First-principles data

HfCo6Ge6 (P6/mmm), r²SCAN geometry / r²SCAN / ballistic conductance per area (across the (0001) plane) 0.724 ×10¹⁵ S/m² / ballistic conductance per area (across the (10-10) plane) 0.298 ×10¹⁵ S/m² / ballistic conductance per area (across the (11-20) plane) 0.304 ×10¹⁵ S/m² / ballistic conductance per area (across the (10-11) plane) 0.443 ×10¹⁵ S/m²
Ca2Pd2Ge (Fdd2), r2SCAN cell and atomic positions, with b > a > c / GGA-PBEsol / ballistic conductance per area (across the (111) plane) 0.135 ×10¹⁵ S/m²
BaPdAs2 (Cmcm), r2SCAN cell and atomic positions, with b > a > c / r²SCAN / ballistic conductance per area (across the (001) plane) 0.395 ×10¹⁵ S/m² / ballistic conductance per area (across the (100) plane) 0.328 ×10¹⁵ S/m² / ballistic conductance per area (across the (010) plane) 0.152 ×10¹⁵ S/m² / ballistic conductance per area (across the (110) plane) 0.320 ×10¹⁵ S/m² / ballistic conductance per area (across the (101) plane) 0.390 ×10¹⁵ S/m² / ballistic conductance per area (across the (011) plane) 0.387 ×10¹⁵ S/m²
TiB (Pnma) / r2SCAN + spin-orbit coupling (remark: not checked against measurements) / ballistic conductance per area (across the (001) plane) 0.556 ×10¹⁵ S/m² / ballistic conductance per area (across the (100) plane) 0.509 ×10¹⁵ S/m² / ballistic conductance per area (across the (010) plane) 1.02 ×10¹⁵ S/m² / ballistic conductance per area (across the (110) plane) 0.941 ×10¹⁵ S/m² / ballistic conductance per area (across the (101) plane) 0.532 ×10¹⁵ S/m² / ballistic conductance per area (across the (011) plane) 0.896 ×10¹⁵ S/m²
Li2LaTa2O7 (I4/mmm), r²SCAN geometry / HSE / ballistic conductance per area (across the (001) plane) 0.00742 ×10¹⁵ S/m² / ballistic conductance per area (across the (100) plane) 0.236 ×10¹⁵ S/m² / ballistic conductance per area (across the (110) plane) 0.247 ×10¹⁵ S/m² / ballistic conductance per area (across the (101) plane) 0.230 ×10¹⁵ S/m² / ballistic conductance per area (across the (111) plane) 0.244 ×10¹⁵ S/m²
B2 AuZn, r²SCAN geometry / r2SCAN + spin-orbit coupling (remark: the lattice has imaginary phonons at 295 K in one or more functionals) / ballistic conductance per area (across the (001) plane) 0.897 ×10¹⁵ S/m² / ballistic conductance per area (across the (110) plane) 0.881 ×10¹⁵ S/m² / ballistic conductance per area (across the (111) plane) 0.917 ×10¹⁵ S/m²
Zr5Pb3Sn (P6_3/mcm), r²SCAN geometry / r2SCAN + spin-orbit coupling / ballistic conductance per area (across the (0001) plane) 0.379 ×10¹⁵ S/m² / ballistic conductance per area (across the (10-10) plane) 0.238 ×10¹⁵ S/m² / ballistic conductance per area (across the (11-20) plane) 0.239 ×10¹⁵ S/m² / ballistic conductance per area (across the (10-11) plane) 0.343 ×10¹⁵ S/m²
CaPdCd2 (Pnma), r2SCAN cell and atomic positions, with b > a > c / r2SCAN + spin-orbit coupling / ballistic conductance per area (across the (001) plane) 0.410 ×10¹⁵ S/m² / ballistic conductance per area (across the (100) plane) 0.434 ×10¹⁵ S/m² / ballistic conductance per area (across the (010) plane) 0.499 ×10¹⁵ S/m² / ballistic conductance per area (across the (110) plane) 0.478 ×10¹⁵ S/m² / ballistic conductance per area (across the (101) plane) 0.422 ×10¹⁵ S/m² / ballistic conductance per area (across the (011) plane) 0.432 ×10¹⁵ S/m²
Zr5AlPb3 (P6_3/mcm), r²SCAN geometry / r²SCAN / ballistic conductance per area (across the (0001) plane) 0.470 ×10¹⁵ S/m² / ballistic conductance per area (across the (10-10) plane) 0.222 ×10¹⁵ S/m² / ballistic conductance per area (across the (11-20) plane) 0.223 ×10¹⁵ S/m² / ballistic conductance per area (across the (10-11) plane) 0.405 ×10¹⁵ S/m²
Pt5AgSi (P4/mmm) / r²SCAN (remark: not checked against measurements) / ballistic conductance per area (across the (001) plane) 0.879 ×10¹⁵ S/m² / ballistic conductance per area (across the (100) plane) 0.881 ×10¹⁵ S/m² / ballistic conductance per area (across the (110) plane) 0.866 ×10¹⁵ S/m² / ballistic conductance per area (across the (101) plane) 0.917 ×10¹⁵ S/m² / ballistic conductance per area (across the (111) plane) 0.871 ×10¹⁵ S/m² / ballistic conductance per area (mean over all planes) 0.898 ×10¹⁵ S/m²
Pd5CdP (P4/mmm), r²SCAN geometry / GGA-PBEsol / ballistic conductance per area (across the (001) plane) 0.539 ×10¹⁵ S/m² / ballistic conductance per area (across the (100) plane) 0.425 ×10¹⁵ S/m² / ballistic conductance per area (across the (110) plane) 0.462 ×10¹⁵ S/m² / ballistic conductance per area (across the (101) plane) 0.479 ×10¹⁵ S/m² / ballistic conductance per area (across the (111) plane) 0.478 ×10¹⁵ S/m²
alpha-hafnium diantimonide, r2SCAN cell and atomic positions, with b > a > c / LAK / ballistic conductance per area (across the (001) plane) 0.0915 ×10¹⁵ S/m² / ballistic conductance per area (across the (100) plane) 0.0696 ×10¹⁵ S/m² / ballistic conductance per area (across the (010) plane) 0.107 ×10¹⁵ S/m² / ballistic conductance per area (across the (110) plane) 0.0826 ×10¹⁵ S/m² / ballistic conductance per area (across the (101) plane) 0.0903 ×10¹⁵ S/m² / ballistic conductance per area (across the (011) plane) 0.0942 ×10¹⁵ S/m²
Pd13Tl9 (P-3m1), r²SCAN geometry / LAK / ballistic conductance per area (across the (0001) plane) 0.284 ×10¹⁵ S/m² / ballistic conductance per area (across the (10-10) plane) 0.271 ×10¹⁵ S/m² / ballistic conductance per area (across the (11-20) plane) 0.268 ×10¹⁵ S/m² / ballistic conductance per area (across the (10-11) plane) 0.285 ×10¹⁵ S/m²
LaPtAl (Pnma), r2SCAN structure, axes b < a < c / HSE / ballistic conductance per area (across the (001) plane) 0.189 ×10¹⁵ S/m² / ballistic conductance per area (across the (100) plane) 0.232 ×10¹⁵ S/m² / ballistic conductance per area (across the (010) plane) 0.240 ×10¹⁵ S/m² / ballistic conductance per area (across the (110) plane) 0.257 ×10¹⁵ S/m² / ballistic conductance per area (across the (101) plane) 0.221 ×10¹⁵ S/m² / ballistic conductance per area (across the (011) plane) 0.232 ×10¹⁵ S/m²
SrRh2P2 (I4/mmm), r²SCAN geometry / LAK / ballistic conductance per area (across the (001) plane) 0.420 ×10¹⁵ S/m² / ballistic conductance per area (across the (100) plane) 0.553 ×10¹⁵ S/m² / ballistic conductance per area (across the (110) plane) 0.589 ×10¹⁵ S/m² / ballistic conductance per area (across the (101) plane) 0.551 ×10¹⁵ S/m² / ballistic conductance per area (across the (111) plane) 0.586 ×10¹⁵ S/m²
Li2PdIn (F-43m) / r2SCAN + spin-orbit coupling (remark: not checked against measurements) / ballistic conductance per area (across the (001) plane) 0.845 ×10¹⁵ S/m² / ballistic conductance per area (across the (110) plane) 0.807 ×10¹⁵ S/m² / ballistic conductance per area (across the (111) plane) 0.831 ×10¹⁵ S/m² / ballistic conductance per area (mean over all planes) 0.826 ×10¹⁵ S/m²
BaAl2Ge2 (Pnma), relaxed using the r2SCAN functional, b the shortest axis and c the longest / r2SCAN + spin-orbit coupling (remark: its Fermi surface is small, so slight doping could change this greatly) / ballistic conductance per area (across the (111) plane) 0.0326 ×10¹⁵ S/m²
CaPtSi (P2_13), r²SCAN geometry / r²SCAN / ballistic conductance per area (across the (001) plane) 0.187 ×10¹⁵ S/m² / ballistic conductance per area (across the (110) plane) 0.202 ×10¹⁵ S/m² / ballistic conductance per area (across the (111) plane) 0.211 ×10¹⁵ S/m²
Y2AlGe3 (Pnma), r2SCAN structure, axes b < a < c / r2SCAN + spin-orbit coupling / ballistic conductance per area (across the (001) plane) 0.169 ×10¹⁵ S/m² / ballistic conductance per area (across the (100) plane) 0.368 ×10¹⁵ S/m² / ballistic conductance per area (across the (010) plane) 0.185 ×10¹⁵ S/m² / ballistic conductance per area (across the (110) plane) 0.270 ×10¹⁵ S/m² / ballistic conductance per area (across the (101) plane) 0.351 ×10¹⁵ S/m² / ballistic conductance per area (across the (011) plane) 0.183 ×10¹⁵ S/m²
HfAuGa (P-6m2), r²SCAN geometry / GGA-PBEsol / ballistic conductance per area (across the (0001) plane) 0.228 ×10¹⁵ S/m² / ballistic conductance per area (across the (10-10) plane) 0.214 ×10¹⁵ S/m² / ballistic conductance per area (across the (11-20) plane) 0.216 ×10¹⁵ S/m² / ballistic conductance per area (across the (10-11) plane) 0.226 ×10¹⁵ S/m²
YIr2Si2 (I4/mmm) / r2SCAN + spin-orbit coupling (remark: not checked against measurements) / ballistic conductance per area (across the (001) plane) 0.535 ×10¹⁵ S/m² / ballistic conductance per area (across the (100) plane) 0.382 ×10¹⁵ S/m² / ballistic conductance per area (across the (110) plane) 0.363 ×10¹⁵ S/m² / ballistic conductance per area (across the (101) plane) 0.411 ×10¹⁵ S/m² / ballistic conductance per area (across the (111) plane) 0.390 ×10¹⁵ S/m² / ballistic conductance per area (mean over all planes) 0.437 ×10¹⁵ S/m²
PdBi (P63/mmc), r2SCAN structure / HSE / ballistic conductance per area (across the (0001) plane) 0.693 ×10¹⁵ S/m² / ballistic conductance per area (across the (10-10) plane) 0.742 ×10¹⁵ S/m² / ballistic conductance per area (across the (11-20) plane) 0.771 ×10¹⁵ S/m² / ballistic conductance per area (across the (10-11) plane) 0.723 ×10¹⁵ S/m²
SrMgIn3 (I-4m2), r²SCAN geometry / r2SCAN + spin-orbit coupling / ballistic conductance per area (across the (001) plane) 0.215 ×10¹⁵ S/m² / ballistic conductance per area (across the (100) plane) 0.321 ×10¹⁵ S/m² / ballistic conductance per area (across the (110) plane) 0.350 ×10¹⁵ S/m² / ballistic conductance per area (across the (101) plane) 0.311 ×10¹⁵ S/m² / ballistic conductance per area (across the (111) plane) 0.340 ×10¹⁵ S/m²
Chevrel phase LiMo6Se8 (R-3), r²SCAN geometry / r²SCAN / ballistic conductance per area (across the (0001) plane) 0.170 ×10¹⁵ S/m² / ballistic conductance per area (across the (10-10) plane) 0.178 ×10¹⁵ S/m² / ballistic conductance per area (across the (11-20) plane) 0.172 ×10¹⁵ S/m² / ballistic conductance per area (across the (10-11) plane) 0.168 ×10¹⁵ S/m²
Y4C5 (Pbam), r2SCAN structure, axes c < a < b / r2SCAN + spin-orbit coupling / ballistic conductance per area (across the (001) plane) 0.395 ×10¹⁵ S/m² / ballistic conductance per area (across the (100) plane) 0.289 ×10¹⁵ S/m² / ballistic conductance per area (across the (010) plane) 0.308 ×10¹⁵ S/m² / ballistic conductance per area (across the (110) plane) 0.310 ×10¹⁵ S/m² / ballistic conductance per area (across the (101) plane) 0.392 ×10¹⁵ S/m² / ballistic conductance per area (across the (011) plane) 0.399 ×10¹⁵ S/m²
anti-post-perovskite V3PN, at the r2SCAN equilibrium geometry, lattice constants ordered a < c < b / LAK / ballistic conductance per area (across the (001) plane) 0.665 ×10¹⁵ S/m² / ballistic conductance per area (across the (100) plane) 0.704 ×10¹⁵ S/m² / ballistic conductance per area (across the (010) plane) 0.491 ×10¹⁵ S/m² / ballistic conductance per area (across the (110) plane) 0.681 ×10¹⁵ S/m² / ballistic conductance per area (across the (101) plane) 0.702 ×10¹⁵ S/m² / ballistic conductance per area (across the (011) plane) 0.611 ×10¹⁵ S/m²
KCu2Se2 (I4/mmm), r²SCAN geometry / r2SCAN + spin-orbit coupling / ballistic conductance per area (across the (001) plane) 0.113 ×10¹⁵ S/m² / ballistic conductance per area (across the (100) plane) 0.374 ×10¹⁵ S/m² / ballistic conductance per area (across the (110) plane) 0.370 ×10¹⁵ S/m² / ballistic conductance per area (across the (101) plane) 0.364 ×10¹⁵ S/m² / ballistic conductance per area (across the (111) plane) 0.364 ×10¹⁵ S/m²
Sr2Pd (Pnma), relaxed using the r2SCAN functional, b the shortest axis and c the longest / r²SCAN / ballistic conductance per area (across the (111) plane) 0.171 ×10¹⁵ S/m²
YMg4Cu (Cmmm), r2SCAN cell and atomic positions, with b > a > c / r²SCAN / ballistic conductance per area (across the (111) plane) 0.466 ×10¹⁵ S/m²
LuAlSi (Cmcm), r2SCAN structure, axes a < c < b / r2SCAN + spin-orbit coupling / ballistic conductance per area (across the (001) plane) 0.368 ×10¹⁵ S/m² / ballistic conductance per area (across the (100) plane) 0.526 ×10¹⁵ S/m² / ballistic conductance per area (across the (010) plane) 0.287 ×10¹⁵ S/m² / ballistic conductance per area (across the (110) plane) 0.499 ×10¹⁵ S/m² / ballistic conductance per area (across the (101) plane) 0.470 ×10¹⁵ S/m² / ballistic conductance per area (across the (011) plane) 0.361 ×10¹⁵ S/m²
Li2IrIn (F-43m), r²SCAN geometry / r2SCAN + spin-orbit coupling / ballistic conductance per area (across the (001) plane) 0.644 ×10¹⁵ S/m² / ballistic conductance per area (across the (110) plane) 0.625 ×10¹⁵ S/m² / ballistic conductance per area (across the (111) plane) 0.620 ×10¹⁵ S/m²
Ni5Ga3 (Cmmm), r2SCAN structure, axes c < a < b / r2SCAN + spin-orbit coupling / ballistic conductance per area (across the (001) plane) 0.586 ×10¹⁵ S/m² / ballistic conductance per area (across the (100) plane) 0.645 ×10¹⁵ S/m² / ballistic conductance per area (across the (010) plane) 0.484 ×10¹⁵ S/m² / ballistic conductance per area (across the (110) plane) 0.569 ×10¹⁵ S/m² / ballistic conductance per area (across the (101) plane) 0.592 ×10¹⁵ S/m² / ballistic conductance per area (across the (011) plane) 0.578 ×10¹⁵ S/m²